At the ωB97M(2)//PBE0-D3(BJ) level, the gas-phase reaction Ni(allyl)(hfac) → Ni(allyl) + hfac (hfac: hexafluoroacetylacetonato) (remark: not checked against measurements) shows a ΔH_diss(298 K) of the bond of 535.7 kJ mol⁻¹.
According to ωB97M(2)//PBE0-D3(BJ), the gas-phase reaction HfF → Hf + F (remark: not checked against measurements; spin-orbit coupling is treated only roughly) has a ΔH_diss(298 K) of the bond of 650.8 kJ mol⁻¹.
According to ωB97M(2)//PBE0-D3(BJ), the gas-phase reaction AlMe2Cl(NH3) → AlMe2Cl + NH3 (remark: this method missed its lab check) has a ΔH_diss(298 K) of the bond of 112.5 kJ mol⁻¹.
According to ωB97M(2)//PBE0-D3(BJ), the gas-phase reaction Mn(dmp)2 → Mn(dmp) + dmp (dmp: 3-dimethylaminopropyl) (remark: not checked against measurements) has a ΔH_diss(298 K) of the bond of 311.2 kJ mol⁻¹.
According to CCSD(T)//PBE0-D3(BJ), the gas-phase reaction PtI2 → PtI + I (remark: not checked against measurements; spin-orbit coupling is treated only roughly; a large T1 diagnostic; the program warned about an electronic state) has a ΔH_diss(298 K) of the bond of 221.3 kJ mol⁻¹.
At the PBE0-D3(BJ) level, the gas-phase reaction SnMe3(OiPr) → SnMe2(OiPr) + Me shows a ΔH_diss(298 K) of the bond of 277.9 kJ mol⁻¹ and a reaction entropy ΔSr (298 K, 1 bar) of 160 J/(mol K).
At the ωB97M(2)//PBE0-D3(BJ) level, the gas-phase reaction B(hmds)3 → B(hmds)2 + hmds (hmds: bis(trimethylsilyl)amido) (remark: not checked against measurements) shows a ΔH_diss(298 K) of the bond of 451.0 kJ mol⁻¹.
According to ωB97M(2)//PBE0-D3(BJ), the gas-phase reaction ZnEt2(NH3) → ZnEt2 + NH3 (remark: not checked against measurements) has a ΔH_diss(298 K) of the bond of 30.8 kJ mol⁻¹.
According to r²SCAN-D4//PBE0-D3(BJ), the gas-phase reaction Y(OAc)3 → Y(OAc)2 + OAc (remark: not checked against measurements; the functionals disagree widely) has a ΔH_diss(298 K) of the bond of 552.6 kJ mol⁻¹.
At the CCSD(T)//PBE0-D3(BJ) level, the gas-phase reaction Hf(NMe2)3(NSi2H6) → Hf(NMe2)3 + NSi2H6 (NSi2H6: disilylamido) (remark: not checked against measurements) shows a ΔH_diss(298 K) of the bond of 501.1 kJ mol⁻¹.
According to ωB97M(2)//PBE0-D3(BJ), the gas-phase reaction AlMeCl2(NHMe2) → AlMeCl2 + HNMe2 (remark: this method missed its lab check) has a ΔH_diss(298 K) of the bond of 157.0 kJ mol⁻¹.
At the ωB97M-V//PBE0-D3(BJ) level, the gas-phase reaction HfH(OMe)3 → HfH(OMe)2 + OMe (remark: not checked against measurements) shows a ΔH_diss(298 K) of the bond of 514.4 kJ mol⁻¹, a Gibbs energy change on reaction at 298 K and 1 bar of 462 kJ mol⁻¹, a Gibbs energy change on reaction at 500 K and 1 bar of 424 kJ mol⁻¹ and a Gibbs energy change on reaction at 700 K and 1 bar of 386 kJ mol⁻¹.